- ScNaNbVO7 (P1): HSE06 mean distance from Nb to its 4 nearest neighbours 1.860 Å
- Li3Ba2NbN4 (C2/c): HSE06 mean distance from Nb to its 4 nearest neighbours 1.943 Å
- Zr3TiNb2Sn2Pb (Amm2): r2SCAN mean distance from Nb to its 4 nearest neighbours 2.827 Å